First-principles data

compound; symmetry; method; remark; formation energy from the elements [eV/atom]
ordered W0.5Mo0.5Se2; P-6m2; PBEsol; doubtful: it includes the strain energy of another functional's geometry; -0.62